Computed values

| compound | space group | case | functional | result | experimental value |
|---|---|---|---|---|---|
| Li3CuFe2O6 | C2/m | - | r2SCAN+U | crystallographic density D$_x$ 4.52 g/cm3; decomposition energy (negative if stable) 29 meV per atom | - |
| PtAuSe$_3$ | C2/m | - | r2SCAN+rVV10 | crystallographic density D$_x$ 8.67 g/cm3; decomposition energy (negative if stable) 32 meV per atom; E$_{coh}$ 3.88 eV/atom | - |
| diborane | P2$_1$/c | non-spin-polarized | PBE | crystallographic density D$_x$ 0.43 g/cm3; E$_{coh}$ 3.30 eV/atom | B2H6 (phase not stated): density 0.577 g/cm³ (90 K, solid diborane) |
| LiTlO$_2$ | I4$_1$/amd | - | r²SCAN | crystallographic density D$_x$ 8.44 g/cm3; decomposition energy (negative if stable) 31 meV per atom; E$_{coh}$ 3.56 eV/atom | - |